Calculations on the complex formed by an Al substitutional on Ge and a P substitutional on Ge in quartz-type germanium dioxide (charge +1, spin 1/2, about C1 symmetry, nucleus: Ge with 4 O at 1.72 to 1.83 Å, 1.83 Å from the atom with the most spin) with DD-PBE0 on HSE06 geometries (remark: HSE06, which gave the structure, may spread the hole too far) yield a ⁷³Ge quadrupolar coupling constant of -48.5 MHz and a spin-up minus spin-down electron count in the atom's Voronoi cell of -0.008 electrons.